Calculated properties

AlGaB2P4 [P-42m] / PBE / me* 0.33 mₑ